rutile GeO<sub>2</sub> (P42/mnm) with a 4.17% W fraction on the Ge sublattice (1.5×10²¹ cm⁻³), periodic neutral doping, host r2SCAN lattice, site symmetry 2/m 2/m 2/m, without spin-orbit coupling
functional: TASK on r2SCAN geometries
remark: not checked against measurements; another form is close in energy, and other methods may prefer it
theoretical mean energy of the second-lowest majority-spin impurity band in the gap (above the valence band edge): 3.07 eV
theoretical bottom of the second-lowest majority-spin impurity band in the gap (above the valence band edge): 3.03 eV
theoretical top of the second-lowest majority-spin impurity band in the gap (above the valence band edge): 3.11 eV
filling of the second-lowest majority-spin impurity band in the gap: 100 %
share on W of the second-lowest majority-spin impurity band in the gap: 70 %
share on W's neighbors of the second-lowest majority-spin impurity band in the gap: 19 %